crystal & symmetry & case & functional & formation energy [eV per atom] \\
\hline
LiCuMgSiSe4 & I-4 & - & r2SCAN+rVV10 & -0.87 \\
AlSe2 & P-3m1 & - & r2SCAN+rVV10 & -0.61 \\
Hf$_2$B$_3$Bi & P-3m1 & - & r²SCAN & -0.81 \\
barium bismuth oxide (BaBiO$_3$) & P-1 & - & PBEsol & -1.85 \\
Sn$_2$Ni$_{21}$B$_{20}$ & I4/mmm & - & r²SCAN & -0.21 \\
Zn2InCl5 & Fd-3m & - & r2SCAN+rVV10 & -1.31 \\
LiSn4Se8 & C2/m & - & r²SCAN & -0.53 \\
Ga$_2$BeSiN$_4$ & I-4 & - & r²SCAN & -0.98 \\
AlWOs$_2$ & Fm-3m & spin-restricted & r2SCAN+rVV10 & -0.17 \\
TiHfGaZn$_6$O$_4$N$_5$ & Cc & - & HSE06 & -1.15 \\
Ni$_{15}$Y$_{15}$PbTlO$_{56}$ & C2 & - & r2SCAN+U & -2.12 \\
LiGdCu8Cd2Sn4Se4S12 & Pm & - & r²SCAN & -0.63 \\
Th$_3$SrSb$_2$ & P4/nmm & - & r2SCAN+rVV10 & -0.82 \\
W$_2$Se$_3$S$_4$ & C2 & - & r2SCAN+rVV10 & -0.57 \\
MoPb$_7$S$_{24}$ & Pm & - & r2SCAN+rVV10 & -0.22 \\
EuGe$_{26}$Si$_{26}$Se & R3m & - & r²SCAN & 0.06 \\